| crystal | space group | system | method | remark | result | expt. |
|---|---|---|---|---|---|---|
| BiAu5 | R32, no. 155 | - | PW91 | - | incompressibility 128 GPa | - |
| CdPbSe2 | R-3m, no. 166 | - | DFT-PBE | - | mean atomic volume 27 Å3/atom | - |
| Ni2CoFe | Pmma, no. 51 | - | DFT (r2SCAN) | - | electronic DOS in a window of about ±0.2 eV centered on the Fermi energy 0.563 states/eV per atom; spin polarization P close to the Fermi level -56.85 %; highest spin moment of any atom 2.989 Bohr magnetons | - |
| PbC2SiO8 | P3m1, no. 156 | - | SevenNet-0 (machine-learned potential) | without LO-TO splitting | ω_max(Γ) 1560 cm^-1 | - |
| ordered RuGe0.5Si0.5 | Fm-3m, no. 225 | - | DFT-PBE | - | incompressibility 232 GPa | - |
| aluminium tantalate (AlTaO4) | I4_1/a, no. 88 | - | HSE06@PBE | - | calculated direct gap Eg,dir 5.565 eV | - |
| ZrNb2TaSi8 | C222 | +1.2% biaxial strain in the (001) plane | DFT (r2SCAN) | - | cell parameter a 4.920 Å; lattice parameter b 8.825 Å; unit-cell parameter c 8.449 Å; mass density 6.180 g/cc; ⟨dNN⟩ 2.591 Å; shortest Zr–neighbor distance in the first coordination shell 2.660 Å | - |
| ordered PbSe0.5Te0.5 | R-3m, no. 166 | - | SevenNet-l3i5 (machine-learned potential) | - | mean atomic volume 33 Å3/atom | - |
| Hf2SrBaO6 | P4/mmm, no. 123 | +4.5% [001]/[110] shear strain | DFT-PBE | doubtful | hole effective mass (harmonic mean over directions) 1.370 mₑ | - |
| SnBaS2 | P2_1/c, no. 14 | - | HSE06@PBE | - | calculated band-gap energy 2.3 eV | band gap = 2.4 eV (monoclinic) |
| ordered GaSe0.5S0.5 | P6_3mc, no. 186 | -1.5% (0001) biaxial strain, out-of-plane dimension fixed | PBE+D3(BJ) | - | hole effective mass (harmonic mean over directions) 0.337 mₑ; E_strained − E_unstrained 4.719 meV per atom; mean in-plane stress σ∥ (positive = tensile) -2.004 GPa | - |
| ordered Sn0.2Si0.8C | Imm2, no. 44 | under biaxial strain of -3% in the (001) plane | GFN1-xTB (tight binding) | - | E_strained − E_unstrained 22.71 meV per atom; mean in-plane stress σ∥ (positive = tensile) -10.75 GPa | - |